Computed values

FePd4Pt4 (space group I4/mmm)
functional: DFT (r2SCAN)
fractional change in magnetic moment per fractional change in volume: 0.57
bulk modulus of elasticity: 218 GPa